LDA on rescaled PBEsol geometries predicts that the Co solute atom at the (111) surface of rhodium metal (Rh) [Fm-3m, No. 225] (close-packed B step (triangular riser) of the non-reconstructed (332) vicinal face, 12.3 Å terrace width, Co line density 1 per 8.0 Å of step) (remark: the same calculation in r2SCAN+rVV10 missed its lab check) has a step-edge binding energy Eb (most favourable terrace site to most favourable step site, positive for attraction to the step) of 0.14 eV, a shift in step-edge energy per unit length for terrace-to-step transfer of cobalt of -17 meV/Å, a log₁₀ of the step/terrace Boltzmann population ratio per site at 25 °C (lowest-energy site of each, dilute limit) of 2.3, a log₁₀ of the step/terrace Boltzmann population ratio per site at 200 °C (lowest-energy site of each, dilute limit) of 1.5 and a log₁₀ of the step/terrace Boltzmann population ratio per site at 400 °C (lowest-energy site of each, dilute limit) of 1.0. RPBE on rescaled PBEsol geometries predicts that the B adatom on the (110) surface of molybdenum (Mo) [Im-3m, No. 229] (non-reconstructed (5 4 -1) slab, steps ∥ [1-11], 11.5 Å terraces, 8.1 Å of step per B atom) (remark: the same calculation in r2SCAN+rVV10 missed its lab check) has a step-edge binding energy Eb (most favourable terrace site to most favourable step site, positive for attraction to the step) of 0.39 eV, a shift in step-edge energy per unit length for terrace-to-step transfer of boron of -47 meV/Å, a log₁₀ of the step/terrace Boltzmann population ratio per site at 25 °C (lowest-energy site of each, dilute limit) of 6.5, a log₁₀ of the step/terrace Boltzmann population ratio per site at 200 °C (lowest-energy site of each, dilute limit) of 4.1 and a log₁₀ of the step/terrace Boltzmann population ratio per site at 400 °C (lowest-energy site of each, dilute limit) of 2.9.